{"compound": "Zn₄Se₃Te", "space_group": "Cm", "method": "PET-MAD-S 1.6 (machine-learned potential)", "bulk modulus [GPa]": 56}